DFT results

PbSrHf2O6 (Pmm2) by r2SCAN meta-GGA -> calculated band gap Eg 3.92 eV
PbO, sheet by GGA-PBE -> conduction band minimum below the vacuum level 2.02 eV
MoTi3Ge4 (R3) by GGA-PBEsol -> heat of formation -0.48 eV per atom
AuLi4 (R-3m) by PET-OMAD-S (machine-learned potential) -> heat of formation -0.15 eV per atom
RuNiGe2 (P2_1) by DFT-LDA (remark: doubtful: it includes the strain energy of another functional's geometry) -> heat of formation -0.29 eV per atom
CuAu-I ordered InGaAs2 (P-4m2) by PET-MAD-S 1.6+D3(BJ) (machine-learned potential) -> heat of formation -0.38 eV per atom
MnFeNi6 (Fm-3m) by r2SCAN meta-GGA -> DOS within ~0.2 eV of EF 0.449 states/eV per atom, spin polarization near EF -37.78 %, Voigt–Reuss–Hill shear modulus 106.3 GPa, Young's modulus E in the Hill approximation 271.2 GPa, elastic constant C11 285.7 GPa, elastic constant C12 159.1 GPa
ordered Mg0.5Cd0.5Ga2O4 (F-43m), uniaxial strain ∥ [110]: -2% by MACE-MPA-0 (machine-learned potential) -> strain energy 2.506 meV/atom, uniaxial normal stress (compression negative) -3.545 GPa
YAg3B (Pm-3m) by GGA-PBEsol -> heat of formation 0.07 eV per atom
SrBiSe2F, sheet by HSE06@PBE -> calculated band gap Eg 0.98 eV
ordered GaP0.5As0.5 (P3m1) by r2SCAN meta-GGA -> cell volume per atom 21.7 A^3/atom
ordered Ba0.6Sr0.4CrO3 (Cmmm) by r2SCAN meta-GGA -> largest atomic spin magnetic moment 2.120 μB
ordered Ga0.5Al0.5P0.5As0.5 (Pmm2), uniaxial strain ∥ [010]: -1.6% by GFN1-xTB (tight binding) -> cell volume per atom 22.0 A^3/atom
MnFe3 (Pm-3m) by GGA-PBEsol (remark: doubtful) -> heat of formation -0.03 eV per atom
MoTeSe, ultrathin sheet by r2SCAN+rVV10 (remark: doubtful: it includes the strain energy of another functional's geometry) -> heat of formation -0.44 eV per atom
CsAu2Cl3 (Cmcm) by GGA-PBE -> heat of formation -0.72 eV per atom
HfPtS2Se2 (P2/m) by PBE+D3(BJ) -> average nearest-neighbor distance at the 6-coordinate Hf site 2.580 Å
NiPd (R-3m) by r2SCAN meta-GGA -> DOS within ~0.2 eV of EF 0.606 states/eV per atom, average Fermi velocity 4.841 10⁵ m/s, spin polarization near EF -51.65 %, largest atomic spin magnetic moment 0.963 μB
ZrSSe, ultrathin sheet by GGA-PBE -> minimum optical phonon frequency ω_min at the Γ point (imaginary modes negative) 104.6 cm^-1
HfTi2N3 (C2/m), C2/m order by PET-OMat-S (machine-learned potential) -> Voigt–Reuss–Hill shear modulus 143.3 GPa, Young's modulus E in the Hill approximation 361.6 GPa, highest Gamma-point phonon wavenumber of the calculated cell 591.5 cm^-1, energy per atom referenced to the Immm atomic arrangement 2.621 meV/atom, polycrystalline Poisson's ratio ν (Hill average) 0.262, vL (polycrystal) 7.260 km s⁻¹
ordered In0.5Al0.5Sb (P3m1), uniaxial strain ∥ [11-20]: -1% by GGA-PBEsol -> cell volume per atom 31.7 A^3/atom
ordered Sn0.75Si0.25C (P-43m) by WC -> calculated lowest direct band-gap energy E_dir 1.722 eV
Pd2CoNiGe2Si2 (Pm) by GGA-PBEsol -> heat of formation -0.46 eV per atom
PbPtHfO4 (I4mm) by GGA-PBE -> mh* (harmonic average over directions) 0.522 m_0
ordered YSc2.5Ga0.5N4 (C222) by r2SCAN meta-GGA -> density 4.998 g/cm³, mean NN distance 2.258 Å, lattice parameter a 6.515 Å, cell length b 9.144 Å, cell parameter along the c axis 6.518 Å, average nearest-neighbor distance at the 6-coordinate Ga site 2.301 Å
rocksalt LaTe by GGA-PBE -> elastic constant C44 8.43 GPa, polycrystalline Poisson's ratio ν (Hill average) 0.327
VZrCN (R3m) by SevenNet-0 (machine-learned potential) -> cell volume per atom 10.8 A^3/atom
GeBiSbTe4 (I-4m2) by PET-OMAD-S (machine-learned potential) -> heat of formation -0.03 eV per atom
LiCuCl2 (R-3m), P = 6 GPa by DFT-LDA -> CBM effective mass 0.38 m_0
V2Se5 (I4/mmm) by PET-MAD-S 1.6 (machine-learned potential) -> cell volume per atom 34.0 A^3/atom
Mg3Na2P2S (P4/mmm), (001) biaxial strain, ε = -2.4% by r2SCAN meta-GGA -> DOS within ~0.2 eV of EF 0.159 states/eV per atom, strain energy 9.609 meV/atom, average in-plane stress (tensile positive) -3.425 GPa
VMoCo2Si2 (Pmn2_1) by GGA-PBEsol -> first-shell V bond distance (max.) 3.188 Å